Within r2SCAN meta-GGA, fluorine substituting for oxygen in amorphous InGaZnO4 (at an O site originally bonded to Ga at 1.86 Å, Zn at 1.97 Å, In at 2.21 Å) (remark: a learned potential made the glass; not checked against measurements; one site in one model; in a larger cell the conduction band may take its electrons; includes a lasting rearrangement of the glass) is found to have a transition level below conduction band (+1/-1) of -0.92 eV.